DFT (r2SCAN) predicts that orthorhombic distrontium stannate (Cmce, no. 64) has a formation energy of -2.64 eV/atom.